DFT results

With GGA-PBEsol, we obtain for tetragonal Hg5S2Se2Te [I-4m2, #119] an average volume per atom of 29 Å3/atom. With DFT-LDA, we obtain for Mg2HgSe2Te [Cmc21] an average volume per atom of 29 Å3/atom. Calculations on tetragonal Ba2IrO4 [I4/mmm, #139] with GGA-PBEsol yield an average volume per atom of 15 Å3/atom. Calculations on orthorhombic Co3IrAl4 [Pmmm, #47] with HSE yield an average volume per atom of 12 Å3/atom.